First-principles data

Hg$_{2}$Zn$_{3}$S$_{2}$Te$_{3}$ [R3m] (ε_[1$\bar{1}$00] = -1.5%, uniaxial) was studied in MACE-MPA-0 (machine-learned potential), where its average volume per atom equals 28 A^3/atom.
CuVO3 [Im-3] (+1.6% biaxial strain in the (111) plane, other dimensions held) was studied in DFT (PBEsol), where its optical reflectance for 589 nm light equals 24.57 %, its real part of the complex refractive index at 589 nm equals 1.719, its k (589 nm) equals 1.312, its real part of the complex refractive index at 193 nm equals 1.813 and its k (193 nm) equals 1.184.
RbBeAs [P6$_{3}$/mmc] was studied in hybrid DFT (HSE06), where its ΔE$_{f}$ equals -0.4 eV atom⁻¹.
Within vdW-DF3-opt2, PdCdIn$_{4}$ [P4/mmm] is found to have a DOS near E$_{F}$ (about ±0.2 eV) of 0.377 states/eV per atom.
Within DFT (r2SCAN), Fe$_{2}$Pd$_{3}$Ni [C2/m] is found to have a DOS near E$_{F}$ (about ±0.2 eV) of 0.797 states/eV per atom, a spin polarization P close to the Fermi level of -67.55 % and a maximum atom-resolved spin moment of 3.310 Bohr magnetons.
Within SevenNet-0 (machine-learned potential), CaCu$_{2}$Sn$_{2}$ [P4/nmm] is found to have a ΔE$_{f}$ of -0.3 eV atom⁻¹.
TaTcIrAl [P4$_{2}$/mmc] was studied in optB88-vdW, where its calculated bandgap equals 0.0 eV.
Ta2Ru4CoNi [P4/mmm] (-2% uniaxial strain along [001]) was studied in DFT (r2SCAN), where its average volume per atom equals 14 A^3/atom.
Co$_{5}$PtCu [I4mm] (in the Co$_{5}$NiCu lattice) was studied in DFT (r2SCAN), where its DOS near E$_{F}$ (about ±0.2 eV) equals 0.743 states/eV per atom, its spin polarization P close to the Fermi level equals -62.83 % and its maximum atom-resolved spin moment equals 1.965 Bohr magnetons.
Within r2SCAN+rVV10, SnBiAs2 [R3m] is found to have a ΔE$_{f}$ of 0.0 eV atom⁻¹.
Within mTASK, Ti$_{3}$Nb$_{2}$VGeSi$_{2}$ [Amm2] is found to have a DOS near E$_{F}$ (about ±0.2 eV) of 0.702 states/eV per atom.
Nb3V2Ga4Sn2 [Pmmn] was studied in DFT (PBE), where its lattice constant a equals 5.489 angstrom, its b equals 8.377 angstrom and its unit cell dimension c equals 8.572 angstrom.
ScPt$_{5}$Sb [P4/mmm] (at 3 GPa) was studied in DFT (r2SCAN), where its DOS near E$_{F}$ (about ±0.2 eV) equals 0.148 states/eV per atom.
Within AM05, Sr2AgBi [Fm-3m] is found to have a calculated bandgap of 0.0 eV.
SnIn$_{4}$Se$_{7}$ [P$\bar{3}$m1] was studied in optB88-vdW, where its calculated bandgap equals 0.0 eV.
Within PBEsol+DMFT, Ca$_{3}$Fe$_{2}$PbO$_{9}$ [P$\bar{3}$m1] (in the Ba$_{3}$Fe$_{2}$PbO$_{9}$ lattice) is found to have a calculated bandgap of 0.0 eV.
Within DFT (r2SCAN), K$_{2}$PdMg$_{2}$Cl$_{8}$ [C2/m] is found to have an average volume per atom of 25 A^3/atom.
Within PET-MAD-S 1.6+D3(BJ) (machine-learned potential), PS$_{3}$F [Pc] is found to have an average volume per atom of 23 A^3/atom.
Within hybrid DFT (HSE06), Zr$_{2}$AgNi$_{3}$In$_{2}$ [P$\bar{4}$m2] (ε_[001] = +3%, uniaxial) is found to have a DOS near E$_{F}$ (about ±0.2 eV) of 0.473 states/eV per atom, an E$_{strained}$ − E$_{unstrained}$ of 3.507 meV/atom and a longitudinal stress in uniaxial tension (+) or compression (−) of 2.103 GPa.
Y3In3Si [Imm2] was studied in DFT (r2SCAN) (remark: doubtful: the average over energy may be far from the value at the Fermi level itself, and can even change the other way), where its DOS near E$_{F}$ (about ±0.2 eV) equals 0.648 states/eV per atom.
Within DFT (r2SCAN), Sc10Sb3P5Te2 [Amm2] is found to have a mass density of 4.562 g/cm3, a ⟨d$_{NN}$⟩ of 2.657 angstrom, a lattice constant a of 5.638 angstrom, a b of 5.639 angstrom, a unit cell dimension c of 28.05 angstrom and a mean distance d$_{avg}$ of the 6 nearest atoms from the P site of 2.752 angstrom.
Within PBEsol+SOC, W$_{5}$Rh [P4/mmm] (in the Cr$_{5}$Rh lattice) is found to have a DOS near E$_{F}$ (about ±0.2 eV) of 0.744 states/eV per atom.
AlWTiHf$_{2}$N$_{5}$ [Imm2] (ε_[010] = -2%, uniaxial) was studied in PBEsol+DMFT, where its largest lasting magnetic moment of any d shell in the paramagnetic regime equals 0.179 Bohr magnetons, its largest instantaneous d-shell magnetic moment equals 1.443 Bohr magnetons and its quasiparticle mass enhancement factor m*/m$_{b}$ equals 1.130.
Within HSE06+D3, C$_{6}$H$_{7}$FO$_{3}$ [P1] (remark: doubtful) is found to have an orientationally averaged effective hole mass (harmonic average) of 8.235 m₀.